Within r²SCAN+rVV10, wurtzite Al0.67Sc0.33N with Si on 2.08% of the cation sites and C on 2.08% of the anion sites (stress-free, one quasi-random Al31Sc16SiCN47 cell) is found to have a longitudinal sound speed along c at open circuit of 8.85 km/s.
Within DFT-HSE06, silicon-site iron (FeSi) in 4H-SiC (P6_3mc) (4H polytype, charge +1, spin 3/2, on the hexagonal site of Si, about C3v symmetry, nucleus: C with 4 Si at 1.88 to 1.90 Å, 4.77 Å from the atom with the most spin, mean of 3 alike) (remark: the ground state is unsure) is found to have a principal ¹³C hyperfine value (smallest in size) of 1.35 MHz, a principal ¹³C hyperfine value (middle in size) of 1.82 MHz, a principal ¹³C hyperfine value (largest in size) of 2.12 MHz and a core-polarization part of the isotropic ¹³C hyperfine coupling of 0.31 MHz.
An O atom (bonded to 1 In, 1 Ga and 1 Zn; 3.44 Å from the defect) at interstitial H (charge +1; as a hydroxyl; nearest metals Ga at 2.4 Å, In at 2.7 Å, Zn at 2.9 Å, In at 2.9 Å and Zn at 3.2 Å) in low-density a-InGaZnO4 model with ρ = 4.75 g·cm⁻³ was studied in HSE06 on r²SCAN geometries (remark: such values missed their lab check; a learned potential made the glass), where its quadrupole coupling C_Q of ¹⁷O equals 5.86 MHz.
a freestanding ZrO2 membrane with (001) faces and 6 cation layers, derived from the tetragonal P42/nmc polymorph (hkl in the 3.6 × 3.6 × 5.2 Å cell setting, 3 H2O/26 Å² adsorbed on each face) was studied in r²SCAN on r²SCAN+rVV10 geometries (remark: the same calculation in r2SCAN+rVV10 missed its lab check; the film left that phase as it relaxed, and what it became depends on the search), where its energy change from the bare film (per H2O taken up, negative if favorable) equals -1.047 eV.
Within PBE0-D3(BJ)/SMD//B3LYP-D4, the Ge–O bond-breaking reaction in aqueous HF2⁻ etching of SiGe oxide, modeled by the GeF3-OSiH3 cluster (associative alternative to the lowest reaction path identified, at 1 M etchant with 3 more explicit waters) (remark: this method missed its lab check; rough, as a constrained structure stands in for a saddle) is found to have a Gibbs energy barrier at 25 °C (largest rise from the reactants or any minimum reached first) of 42.5 kJ/mol.
Within r²SCAN+rVV10, the reaction Mo(CO)5* + H2 → Mo(CO)5(H2) (which leaves the surface) on AlN(0001), with NH2 on three in four of the top Al atoms and NH3 on the rest, carrying the product of Mo(CO)6 → Mo(CO)5* + CO (lateral cell area: 1.00 nm²) (remark: the polar slab has an unscreened field) is found to have a Bader charge of the reacting N atom at the transition state of -1.53 e and a Bader charge of the reacting Mo atom at the transition state of 1.38 e.
Within PBE0-D3(BJ)//ωB97X-D3(BJ), the gas-phase dissociative ionization e⁻ + AlH(NMe3) → AlH + NMe3⁺ + 2 e⁻ (remark: not checked against measurements) is found to have a thermochemical threshold energy at 0 K of 8.32 eV.
LuRh (Pm-3m) (r2SCAN structure) was studied in HSE06 + Boltzmann transport with a constant mean free path (remark: not checked against measurements), where its transverse orbital magnetoresistance Δρ/ρ (averaged over three axes, with field times mean free path at 100 T nm) equals 3.4 %, its transverse orbital magnetoresistance Δρ/ρ (averaged over three axes, with field times mean free path at 1000 T nm) equals 64 %, its longitudinal orbital magnetoresistance Δρ/ρ (averaged over three axes, with field times mean free path at 100 T nm) equals 0.29 % and its longitudinal orbital magnetoresistance Δρ/ρ (averaged over three axes, with field times mean free path at 1000 T nm) equals 3.8 %.